Computed values

compound & symmetry & case & functional & remark & result \\
\hline
Ruddlesden-Popper Sr2HfO4 & - & (001) film at +2% biaxial strain, space group P42/ncm, the ideal Ruddlesden-Popper cell's axes a ≤ b & r2SCAN+rVV10 & not checked against measurements & lattice constant a 4.185 Å; lattice constant b 4.185 Å; lattice constant c 12.349 Å; volume per formula unit 108.14 Å³; mean bond angle at the anions that join octahedra 170.7 degrees \\
amorphous In-Zn oxide (In:Zn = 1:3) & - & O atom (bonded to 1 In and 3 Zn; 3.09 Å from the defect) at an O vacancy holding one H (charge +1; as H on metal; the missing O was bonded to 4 Zn; nearest metals Zn at 1.7 Å, Zn at 2.0 Å, Zn at 2.4 Å, Zn at 2.6 Å and Zn at 3.4 Å) & HSE06 on r2SCAN geometries & such values missed their lab check; a learned potential made the glass; includes a lasting rearrangement of the glass & quadrupole coupling C_Q of ¹⁷O -2.38 MHz \\
AsH3/Si(100)-(2×1)-H (one H bonded to each dimer atom) & - & adsorbed as the whole molecule, 0.85 per square nanometre & ωB97M-V//r2SCAN+rVV10 & not checked against measurements & adsorption energy (negative if bound) -0.24 eV \\
SiHI adsorbed on Si-terminated ZrSi2(021) (axes c < a < b) & - & - & rev-vdW-DF2 & this method missed its lab check & formation energy (against SiH4(g), HI(g) and H2(g)) -1.72 eV \\
bare Cu(111) versus methylated amorphous SiO2 (a model of SiOCH), with 2.8 Si-CH3 and 1.4 OH per nm² & - & initial uptake of triethylaluminium with no inhibitor, precursor at 10 Pa & transition-state theory on optB88-vdW//r2SCAN+rVV10 (no better than guessing on published processes) & r2SCAN+rVV10 missed its lab check on sticking probabilities; first steps on ideal surfaces, not a film's selectivity; one patch of a glass that a learned potential made; the limits are for a further step that takes 1 s or no time; the slab may have a lower form; this approach missed its lab check on selectivity; uptake on Cu(111) may be too high & lower limit of log10 of the uptake rate on Cu(111) over that on SiOCH (150 °C) -1.9; lower limit of log10 of the uptake rate on Cu(111) over that on SiOCH (250 °C) -2.5; lower limit of log10 of the uptake rate on Cu(111) over that on SiOCH (350 °C) -2.9; upper limit of log10 of the uptake rate on Cu(111) over that on SiOCH (150 °C) 0.0; upper limit of log10 of the uptake rate on Cu(111) over that on SiOCH (250 °C) 0.0; upper limit of log10 of the uptake rate on Cu(111) over that on SiOCH (350 °C) 0.0 \\
gaseous AlCl3 & - & name: aluminium trichloride & binary-encounter-Bethe (BEB) theory on Hartree-Fock orbitals with an ωB97M-V threshold & not checked against measurements & peak total electron-impact ionization cross section 11.3 Å²; electron energy at the peak of the ionization cross section 70 eV \\
alpha-aluminum oxide & R-3c & Hf–H defect pair (Hf_Al–H_i), charge -1, C1 but nearly C3 symmetry, local vibrational mode: the 3rd highest of 3 & r2SCAN meta-GGA & - & harmonic wavenumber 1188 cm-1 \\
isolated slab with 5 metal-atom layers built from bulk P42/nmc Hf0.5Zr0.5O2 in the (101) orientation & - & Miller indices referred to a 3.6 × 3.6 × 5.2 Å cell, alternating Hf and Zr planes, 1 NH3 adsorbed per 45 Å² cell on each surface & LDA on r2SCAN+rVV10 geometries & not checked against measurements & energy of the crystal that it was cut from relative to the bulk monoclinic (P21/c) phase 84.7 meV per cation \\
antipolar orthorhombic (Pbca) Hf0.5Zr0.5O2 with Gd on 6.25% of the cation sites and compensating vacancies on 1.56% of the O sites & - & clamped to the polar phase's (001) plane at -3% biaxial strain, in its own lowest orientation, one quasi-random Hf15Zr15Gd2O63 cell & DFT-LDA & not checked against measurements & shortest edge of the pseudocubic cell 4.865 Å; middle edge of the pseudocubic cell 5.056 Å; longest edge of the pseudocubic cell 5.260 Å \\
first transition state in the aqueous cleavage of the Si-C bond of Si(OH)3-CH2SiH3 (a cluster model of SiC or SiCO) by OH⁻ & - & no further explicit waters, etchant at 1 mol/L, associative path; at this point: Si-O forms & ωB97M-V/SMD//B3LYP-D4 & - & Si-C Wiberg bond order (bond to the leaving group) 0.74; intrinsic atomic orbital charge on the central Si 1.81 e; intrinsic atomic orbital charge on the leaving C -1.13 e; Si-O Wiberg bond order (forming bond) 0.20 \\
F at the Cu(111)/β-Si3N4(0001) coincidence interface & - & substitutional at the most loosely packed Cu site, 0.50 nm² per solute, 9:1 supercell matching, rotation 0°, in-plane strain in Si3N4 of -0.3% and -0.3% & r2SCAN meta-GGA & not checked against measurements; an idealized interface, with no sites tried inside the Si3N4; the solute relaxes over 1 Å off that site & segregation energy from a substitutional site in bulk Cu (negative if bound) -1.25 eV \\
N(Si)2 dangling-bond defect near the interfaces of Si3N4 with the polar faces of Al0.25Ga0.75N & - & 3.3 Å into the amorphous Si3N4 from interface 1, the metal face, (0001), of Al0.25Ga0.75N against Si3N4 & HSE06 hybrid DFT & one site in one model; this method missed its lab check & isotropic N-14 hyperfine coupling of the atom with the most spin (charge state 0) 25.1 MHz \\
Ru (0001), bare & - & reaction [C5H14NSi]* + SiH(NMe2)3 → NMe2* + [C5H14NSi]SiH(NMe2)2* (SiH(NMe2)3 = tris(dimethylamino)silane) at a full inhibitor layer of (dimethylamino)trimethylsilane (bound by SiMe3(NMe2) → SiC5H14N* + ½ H2; 1.9 per nm²), in-plane cell area 1.57 nm², pressure of the gas 10 Pa & transition-state theory on r2SCAN+rVV10 & not checked against measurements; from a constrained structure, not a true saddle; with estimated vibrations & log10 of the prefactor of the reaction from the adsorbed state in s⁻¹ (250 °C) 10.4; log10 of the rate constant of the reaction from the adsorbed state in s⁻¹ (250 °C) -30.9 \\
single bismuth adatom on suspended monolayer HfSe2 (1T polytype) without defects & - & - & rev-vdW-DF2 on r2SCAN+rVV10 geometries & the same calculation in r2SCAN+rVV10 missed its lab check; may not be converged & binding energy (at its deepest site, against the free atom, positive if bound) 0.54 eV; energy relative to the free atom (at the transition state for passing through) 2.01 eV \\
cobalt disilicide (CoSi2) & - & close-packed A-step edge (square microfacet) on the (111) face, fluorite phase, stoichiometric monolayer step from vicinal (223), unreconstructed 15.2 Å terraces topped by an intact Si-Co-Si triple layer, edge termination ranked second in stability by PBEsol at the middle of the chemical potential range, its most undercoordinated atom Si with 5 neighbors & RPBE on rescaled PBEsol geometries & such dipoles came out smaller than the few measured ones & step dipole moment per period (positive if it lowers the work function) 0.306 D \\
F on O's site in amorphous InGaZnO4 & - & charge -1, as a fluoride ion, with two electrons trapped near it, with F bonded to Zn at 1.99 Å, In at 2.15 Å & r2SCAN meta-GGA & a learned potential made the glass & highest harmonic wavenumber of the defect's atoms, with the host held 424 cm-1; Bader charge of that F -0.80 e \\
β-silicon nitride & - & C–P defect pair (C_N–P_Si), lowest-energy structure taken separately for each charge & DD-r2SCAN & its two charges lie on unlike sites or axes; not checked against measurements & transition level above valence band (+1/0) 1.62 eV; pressure coefficient of the transition level's height above the valence band (+1/0) -6 meV/GPa; pressure coefficient of the transition level's depth below the conduction band (+1/0) 20 meV/GPa \\
copper dialuminide (CuAl2) & I4/mcm & V_Al–O complex, oxygen uptake from gaseous O2 at a site bordered by 3 Al, counting the cost of creating the vacancy by moving one Al to its elemental phase & PBEsol on rescaled r2SCAN geometries & not checked against measurements & solution energy (without zero-point energy) -2.52 eV; solution energy (with zero-point energy from r2SCAN) -2.49 eV \\
In-Ga-O in the amorphous phase (In:Ga at. ratio 2:1) & - & O atom (bonded to 3 In and 1 Ga; 3.15 Å from the defect) at interstitial H (charge +1; as a hydroxyl; nearest metals Ga at 2.4 Å, In at 2.4 Å, Ga at 2.6 Å, Ga at 2.6 Å and In at 2.8 Å) & r2SCAN meta-GGA & such values missed their lab check; a learned potential made the glass; includes a lasting rearrangement of the glass & quadrupole coupling C_Q of ¹⁷O -3.35 MHz; field-gradient asymmetry η 0.87 \\
hexagonal GaN (P63mc) with O substituting for 6.25% of the N atoms (2.7×10²¹ cm⁻³) & - & neutral dopants on a regular lattice, r2SCAN cell of the dopant-free crystal, SOC off & TASK on r2SCAN geometries & the same calculation in HSE06 missed its lab check; the Fermi level is uncertain & Fermi level above the valence band edge 4.459 eV; rise of the absorption edge 1.803 eV \\
gas-phase dissociation Rh(PMe3) → Rh + PMe3 & - & - & ωB97M-V//ωB97X-D3(BJ) & not checked against measurements; a ground state's spin is unsure; an atom's spin-orbit lowering may be too small & bond dissociation energy at 0 K 2.22 eV \\
m-HfO2 (100) slab in vacuum (P21/c, 6 cation layers) & - & ε∥ = +3% (biaxial), no surface passivation & HSE06 on r2SCAN+rVV10 geometries & not checked against measurements; the k-mesh can miss a band edge & ionisation energy (mean of both faces) 8.30 eV; electron affinity (mean of both faces) 3.15 eV; theoretical band gap (counting any surface states) 5.15 eV \\
H-precovered Si0.5Ge0.5(001)-(2×1), reaction site excepted, under −2.0% epitaxial strain to match Si & - & reaction Si2H6(g) → SiH3* + SiH3* (dissociative adsorption; SiH3 goes to the Si atom and SiH3 to the Ge atom) at the two atoms of one dimer (bare Si and bare Ge), 2.36 nm² surface cell & RPBE//r2SCAN+rVV10 & r2SCAN+rVV10 missed its lab check on barriers; one random arrangement of the alloy & activation barrier (from the adsorbed state) 0.59 eV; transition-state energy (relative to the separated reactants) 0.86 eV; reverse barrier 2.30 eV; overall barrier (largest rise from any state to a later one) 0.86 eV \\
bare W(110) versus amorphous Si3N4 with 4.3 NH2 and 4.3 NH per nm² & - & initial uptake of Si2Cl6 after the inhibitor aniline (100 Pa; a full layer wherever it stays), precursor at 10 Pa & transition-state theory on rev-vdW-DF2//r2SCAN+rVV10 (no better than guessing on published processes) & this method missed its lab check on sticking probabilities; first steps on ideal surfaces, not a film's selectivity; one patch of a glass that a learned potential made; the slab has a lower form; this approach missed its lab check on selectivity; uptake on W(110) is rough & log10 of the uptake rate on W(110) over that on Si3N4 (250 °C) 2.5 \\